Compound; System; Functional; Remark; H binding energy (positive if bound) relative to interstitial H 4.9 Å into GaN, Fermi level at the GaN VBM [eV]
near-interface Ga dangling bond (three N neighbours) with an extra H, Si₃N₄ on polar-face GaN; 0.6 Å deep in GaN, interface 1, Ga-face (0001) GaN/Si₃N₄; r2SCAN; "one site in one model; a lower structure may be missing; a form with H as a separate proton is probably lower; not checked against measurements"; -1.65